## wurtzite GaN, nearest-neighbor Cd_{Ga}–F_{N} pair, charge 0, spin 1/2, about C1 symmetry, nucleus: F with 2 Ga at 1.96 Å and 1 Cd at 2.36 Å, part of the defect, 2.48 Å from the atom with the most spin
HSE results
remark: this charge is never the stable one; in a test radical the isotropic part was over 25% off the all-electron value
isotropic ¹⁹F hyperfine coupling a: 1560 MHz
axial ¹⁹F hyperfine coupling b (A∥ = a + 2b): 87.6 MHz

## monoclinic ZrO2 [P21/c], F on O's site next to Ga on Zr's site, charge -1, spin 1/2, on the O site with 3 Zr at a mean 2.09 Å, about C1 symmetry, nucleus: F with 2 Zr at 2.09 to 2.21 Å, part of the defect, 2.43 Å from the atom with the most spin
PBEsol on HSE06 geometries results
remark: this charge is never the stable one; in a test radical the isotropic part was over 25% off the all-electron value
isotropic ¹⁹F hyperfine coupling a: 386 MHz
axial ¹⁹F hyperfine coupling b (A∥ = a + 2b): 28.4 MHz

## rutile TiO2 [P4_2/mnm], nearest-neighbor F_{O}–F_{O} pair, charge +1, spin 1/2, about C1 symmetry, nucleus: F with 3 Ti at 2.12 to 2.14 Å, part of the defect, 6.78 Å from the atom with the most spin
HSE results
remark: this charge is never the stable one; in a test radical the isotropic part was over 25% off the all-electron value
isotropic ¹⁹F hyperfine coupling a: -0.01 MHz
axial ¹⁹F hyperfine coupling b (A∥ = a + 2b): 0.25 MHz

## ferroelectric orthorhombic HfO2, nearest-neighbor F_{O}–Ti_{Hf} pair, charge +2, spin 1/2, on the O site with 3 Hf at a mean 2.10 Å, about C1 symmetry, nucleus: F with 2 Hf at 2.10 to 2.22 Å and 1 Ti at 2.47 Å, part of the defect, 2.77 Å from the atom with the most spin
DD-PBE0 on HSE06 geometries results
remark: the electron may be partly the host's own
isotropic ¹⁹F hyperfine coupling a: -8.73 MHz
axial ¹⁹F hyperfine coupling b (A∥ = a + 2b): 1.47 MHz
net spin on the atom (in its Voronoi cell): -0.002 electrons

## hafnium zirconium oxide HfZrO4 [Pc], nearest-neighbor F_{O}–Sc_{Hf} pair, polar orthorhombic phase, Hf and Zr in alternate (001) planes, charge +1, spin 1/2, on the O site with 2 Hf and 1 Zr at a mean 2.11 Å, about C1 symmetry, nucleus: F with 1 Sc at 2.15 Å, 1 Hf at 2.26 Å and 1 Zr at 2.27 Å, part of the defect, 2.95 Å from the atom with the most spin
PBEsol on HSE06 geometries results
remark: a lower, rearranged state exists; in a test radical the isotropic part was over 25% off the all-electron value
isotropic ¹⁹F hyperfine coupling a: -0.99 MHz
axial ¹⁹F hyperfine coupling b (A∥ = a + 2b): 1.48 MHz

## 4H-SiC [P6_3mc], nearest-neighbor Al_{Si}–F_{C} pair, 4H polytype, charge +1, spin 1/2, on the hexagonal site of Si and the quasi-cubic site of C, about Cs symmetry, nucleus: F with 1 Si at 1.77 Å and 1 Al at 1.95 Å, part of the defect, 2.48 Å from the atom with the most spin
r²SCAN on HSE06 geometries results
remark: this charge is never the stable one; in a test radical the isotropic part was over 25% off the all-electron value
isotropic ¹⁹F hyperfine coupling a: 1654 MHz
axial ¹⁹F hyperfine coupling b (A∥ = a + 2b): 68.9 MHz

## HfSiO4 [I4_1/amd], nearest-neighbor F_{O}–P_{Si} pair, charge +1, spin 1/2, about Cs symmetry, nucleus: F with 2 Hf at 2.08 to 2.22 Å and 1 O at 2.38 Å, part of the defect, 2.62 Å from the atom with the most spin
HSE results
remark: this charge is never the stable one; in a test radical the isotropic part was over 25% off the all-electron value
isotropic ¹⁹F hyperfine coupling a: 0.24 MHz
axial ¹⁹F hyperfine coupling b (A∥ = a + 2b): 2.10 MHz

## rutile SnO2 [P42/mnm], F on O's site next to N on O's site, charge +1, spin 1/2, about C2v symmetry, nucleus: F with 3 Sn at 2.16 to 2.24 Å, part of the defect, 2.66 Å from the atom with the most spin
HSE results
remark: in a test radical the isotropic part was over 25% off the all-electron value
isotropic ¹⁹F hyperfine coupling a: -32.7 MHz
axial ¹⁹F hyperfine coupling b (A∥ = a + 2b): 2.97 MHz